Calculations on NbCrO4 (Cmmm) with r2SCAN+U yield an energy of formation of -2.7 eV/atom.

Calculations on ScBi2YO8 (C2/c) with r2SCAN yield a density of 7.24 g/cm³, an energy above competing phases of 11 meV/atom and a cohesive energy of 5.13 eV/atom.

With r2SCAN, we obtain for a (01-18)-oriented NbSc15Bi12Ca16S20 surface (R3m) (remark: on the Ca6Bi4Sc5S10 side of (01−18), next to Ca and Nb) an energy of H2's fragments side by side in r2SCAN of -0.05 eV.

Calculations on a (01-12)-oriented WTi3Sc4N8 surface (R-3m) with r2SCAN yield a surface energy of 1.4 J/m2.

With r2SCAN, we obtain for ordered MgIn0.25Ga1.75Te4 (P-4) a net moment of 0.0 μB/atom.

Calculations on ScZr5ZnSb (C2) with r2SCAN+rVV10 yield a volume of 22 Å³/atom.

Calculations on a dilute Cu solute in TiTaWC3 (Cmcm) with r2SCAN yield a heat of solution of Cu of 3.16 eV, a heat of solution of Cu at saturation of 3.16 eV, a change of volume by one atom of Cu of 0.2 Å³ and an excess of the heat at saturation over that from the element of 0.00 eV.

Calculations on Ni7AlP (Pmmm) with r2SCAN yield a density of 7.83 g/cm³, a cohesive energy of 4.75 eV/atom and a states at Fermi level of 0.727 per eV per atom.

Calculations on Ni13Co8B6Sb2 (Fm-3m) with r2SCAN yield a largest atomic moment of 0.87 μB, a magnetisation of 0.34 T, a size of the spin polarisation at Fermi level of 42 % and a lead of parallel spins over the best other order of 36 meV per magnetic atom.

Calculations on Ti3CuAu2 (Pmma) with r2SCAN yield a density of 10.39 g/cm³, an energy above competing phases of 32 meV/atom, a cohesive energy of 4.48 eV/atom and a states at Fermi level of 0.81 per eV per atom.

Calculations on Cd2(OH)2ClF (Pmc21) with HSE06 yield a computed least direct gap of 4.12 eV.

Calculations on Pd2Sr3B2ON2 (I4/mmm) with r2SCAN+rVV10 yield a density of 5.91 g/cm³, an energy above competing phases of 20 meV/atom, a cohesive energy of 5.38 eV/atom and a states at Fermi level of 0.04 per eV per atom.

With PBEsol, we obtain for Sc2Mg2Zr2Nb4CuAl9 (R-3m) an energy of formation of -0.3 eV/atom.

Calculations on GeSe (Pmmn) with the study of doping limits (r2SCAN+rVV10, against HSE06's band edges) yield a p-type doping limit above the valence-band top of -0.60 eV.

With HSE06, we obtain for ordered Ge0.125Si0.875 (Pmn2_1) a computed least direct gap of 0.93 eV, a computed band gap with spin-orbit coupling of 0.82 eV, a density of 2.74 g/cm³ and an energy above competing phases of 18 meV/atom.

With r2SCAN, we obtain for Ba3Lu2O5Cl2 (I4/mmm) a shear modulus of 38 GPa and a Young's modulus of 98 GPa.